Simulation summary

With r²SCAN+rVV10, we obtain for CdSn5Te6 [R3m, #160] a density of 6.21 g/cc, an E_compound − E_competing phases of 18 meV per atom and an energy of cohesion of 3.11 eV per atom.

With r²SCAN+D4, we obtain for BiGaS2 [Fd-3m, #227] a magnetic moment per atom of 0.00 μB/atom.

Calculations on Sr2CaGa6 [P6/mmm, #191] with r²SCAN yield a formation enthalpy of -0.59 eV per atom.

Calculations on Li3CuCl4 [I4/mcm, #140] with r²SCAN+rVV10 yield a magnetic moment per atom of 0.00 μB/atom.